{"compound": "NbSiC2", "space_group": "P6_3mc", "method": "PET-OMAD-S (machine-learned potential)", "lowest zone-center optical phonon frequency (negative if imaginary) [cm-1]": 66.80}
{"compound": "ordered PbS0.5Se0.5", "space_group": "Pmn2_1", "method": "PET-OMAD-S (machine-learned potential)", "remark": "doubtful", "lowest zone-center optical phonon frequency (negative if imaginary) [cm-1]": 19.93}